Simulation summary

Formula & Symmetry & Functional & Theoretical E$_{g}$ [eV] \\
\hline
TiZrSi4 & Pm & AM05 & 0.00 \\